AuGeTeO6 (space group C2/c) by DFT-r2SCAN → magnitude of ms(Au) with SOC 0.46 μB
Co2Ir3Pt2 (space group Cmmm, No. 65) by DFT-r2SCAN → magnitude of ms(Co) with SOC 2.10 μB, magnitude of ms(Ir) with SOC 0.16 μB, magnitude of ms(Pt) with SOC 0.24 μB
ordered TiI0.5Br0.5Cl (space group Pmn2_1, No. 31) by r2SCAN+U+rVV10 → magnitude of ms(Ti) with SOC 1.55 μB
PbLaFe2O6 (space group Imm2, No. 44) by r2SCAN+U → magnitude of ms(Fe) with SOC 3.77 μB, spin contribution to the total magnetic moment with SOC 9.00 μB per formula unit
Mn2CoSnC (space group C2/m, No. 12) by DFT-r2SCAN → magnitude of ms(Mn) with SOC 2.90 μB, magnitude of ms(Co) with SOC 1.38 μB
Pb4FeSb3O13 (space group R3m) by r2SCAN+U → magnitude of ms(Fe) with SOC 4.05 μB
PaTcPO (space group P4/nmm, No. 129) by DFT-r2SCAN → magnitude of ms(Pa) with SOC 0.45 μB, spin contribution to the total magnetic moment with SOC 0.72 μB per formula unit
TlFeS2 (space group C2/m, No. 12) by DFT-r2SCAN → magnitude of ms(Fe) with SOC 3.17 μB
Na2MnZr2Te6 (space group C2/m, No. 12) by r2SCAN+rVV10 → magnitude of ms(Mn) with SOC 4.43 μB
K2PaNp2Se6 (space group C2/m) by r2SCAN+rVV10 → magnitude of ms(Pa) with SOC 0.87 μB, magnitude of ms(Np) with SOC 3.55 μB, spin contribution to the total magnetic moment with SOC 0.93 μB per formula unit
FrGdHgSe3 (space group Cmcm, No. 63) by r2SCAN+rVV10 → magnitude of ms(Gd) with SOC 6.96 μB
FeRhIr2 (space group C2/m) by DFT-r2SCAN → magnitude of ms(Fe) with SOC 3.22 μB
KIr2F11 (space group I4/mcm, No. 140) by DFT-r2SCAN → magnitude of ms(Ir) with SOC 0.74 μB
RhPt6Sn (space group P4/mmm, No. 123) by DFT-r2SCAN → magnitude of ms(Rh) with SOC 0.89 μB
BaCoAm2S5 (space group I4/mcm) by DFT-r2SCAN → magnitude of ms(Co) with SOC 2.28 μB, magnitude of ms(Am) with SOC 5.68 μB, magnitude of ms(S) with SOC 0.15 μB, spin contribution to the total magnetic moment with SOC 8.70 μB per formula unit
PaSbTe (space group P4/nmm, No. 129) by r2SCAN+rVV10 → magnitude of ms(Pa) with SOC 1.05 μB
Tl2Cr3S6 (space group C2/m, No. 12) by DFT-r2SCAN → magnitude of ms(Cr) with SOC 2.71 μB, spin contribution to the total magnetic moment with SOC 8.18 μB per formula unit
Cm(NO3)(SO4)·3H2O (space group P2_1/m, No. 11) by r2SCAN+rVV10 → abs(ms) on Cm (SOC) 6.32 μB
LaMn4Sn6 (space group I-42m, No. 121) by DFT-r2SCAN → magnitude of ms(Mn) with SOC 3.38 μB
CuFeI2Cl2 (space group C2) by r2SCAN+U+rVV10 → magnitude of ms(Fe) with SOC 3.72 μB
TlYVCl6 (space group P-31c, No. 163) by r2SCAN+U+rVV10 → magnitude of ms(V) with SOC 2.50 μB
CsAgNpSe3 (space group Cmcm, No. 63) by r2SCAN+rVV10 → magnitude of ms(Np) with SOC 2.94 μB, spin contribution to the total magnetic moment with SOC 2.88 μB per formula unit
Ta2MnFe (space group Fm-3m, No. 225) by DFT-r2SCAN → magnitude of ms(Mn) with SOC 0.17 μB, magnitude of ms(Fe) with SOC 1.55 μB
FePtO2 (space group R-3m, No. 166) by r2SCAN+U → magnitude of ms(Fe) with SOC 3.92 μB